{"compound": "intermetallic Ba₂CuGa₇", "space_group": "Cmm2", "system": "aluminum on the gallium site (AlGa) (site 2 of 5), site fraction 1/21", "method": "PET-MAD-S 1.6 (machine-learned potential)", "substitutional energy [eV]": 0.36}
{"compound": "chalcopyrite CdGeAs₂", "system": "silver on the cadmium site (AgCd), site fraction 1/10", "method": "HSE06", "substitutional energy [eV]": 1.28}
{"compound": "intermetallic LaNiIn", "space_group": "P31m", "system": "cadmium on the indium site (CdIn), site fraction 1/9", "method": "LDA", "remark": "doubtful: it includes the strain energy of another functional's geometry", "substitutional energy [eV]": 0.48}
{"compound": "MnBiAsO₅", "space_group": "P-1", "system": "aluminum on the manganese site (AlMn), site fraction 1/4", "method": "r2SCAN", "substitutional energy [eV]": -0.90}
{"compound": "magnesium telluride MgTe", "space_group": "F-43m", "system": "gallium on the magnesium site (GaMg), site fraction 1/16", "method": "SCAN+rVV10", "substitutional energy [eV]": 2.27}
{"compound": "rhombohedral LaCuO₃", "system": "tantalum on the copper site (TaCu), site fraction 1/8", "method": "r²SCAN+SOC", "remark": "doubtful: it includes the strain energy of another functional's geometry", "substitutional energy [eV]": -8.35}
{"compound": "VRh2Ga", "space_group": "P4/mmm", "system": "Ru substituting for Rh, 1 in 16", "method": "PBEsol", "substitutional energy [eV]": 0.55}
{"compound": "Ga₂Al₂N₃P", "space_group": "R3m", "system": "germanium on the aluminum site (GeAl) (3-fold site), site fraction 1/8", "method": "r²SCAN+SOC", "remark": "doubtful: it includes the strain energy of another functional's geometry", "substitutional energy [eV]": 3.86}
{"compound": "paramontroseite VO₂", "system": "platinum on the vanadium site (Pt_V), site fraction 1/8", "method": "PBEsol", "substitutional energy [eV]": 5.81}
{"compound": "intermetallic ScGaAl", "space_group": "P-6m2", "system": "tungsten on the scandium site (WSc), site fraction 1/12", "method": "r²SCAN+SOC", "remark": "doubtful", "substitutional energy [eV]": 3.19}
{"compound": "tantalum niobium boride Ta₂NbB₆", "space_group": "P-31m", "system": "zirconium on the tantalum site (ZrTa), site fraction 1/6", "method": "r2SCAN", "substitutional energy [eV]": -1.12}
{"compound": "Rb₄AuI₂Cl", "space_group": "P2/m", "system": "selenium on the chlorine site (SeCl), site fraction 1/4", "method": "PBEsol", "substitutional energy [eV]": 3.28}
{"compound": "MoP", "space_group": "P-6m2", "system": "Ru substituting for Mo, 1 in 27", "method": "BLYP", "remark": "doubtful: it includes the strain energy of another functional's geometry", "substitutional energy [eV]": 0.78}
{"compound": "manganese cobalt copper nitride MnCo₂CuN", "space_group": "P2/m", "system": "nickel on the copper site (NiCu), site fraction 1/6", "method": "r²SCAN+rVV10", "remark": "doubtful: it includes the strain energy of another functional's geometry", "substitutional energy [eV]": -0.11}
{"compound": "delafossite PtCoO₂", "system": "niobium on the cobalt site (NbCo), site fraction 1/7", "method": "BEEF-vdW", "remark": "doubtful: it includes the strain energy of another functional's geometry", "substitutional energy [eV]": -2.19}
{"compound": "CaNi4Au8", "space_group": "C2/m", "system": "Ga substituting for Au (14-fold site), 1 in 16", "method": "PET-OMAD-S (machine-learned potential)", "substitutional energy [eV]": -0.65}